MgZn3Se4 in P-43m / PBEsol+SOC / electron band mass: 0.11 mₑ
MoWO6 in P4mm, -2.4% uniaxial strain along [110], other dimensions held / DFT-r2SCAN (remark: doubtful) / electron band mass: 0.28 mₑ
RbScS2 in P6_3/mmc / DFT-PBEsol / electron band mass: 0.64 mₑ
Mg3HgS3Se in Amm2, on the lattice of Cd3HgS3Se / DFT-HSE06 / electron band mass: 0.20 mₑ
Ba3PbS4 in P4/mmm / mBJ / electron band mass: 0.32 mₑ
K3AsP2 in C2/c / DFT-HSE06 / electron band mass: 1.98 mₑ
PbMgLa2O5 in Immm / PBEsol+D3 / electron band mass: 0.43 mₑ
GaAl4PAs4 in R3m / DFT-r2SCAN / electron band mass: 0.34 mₑ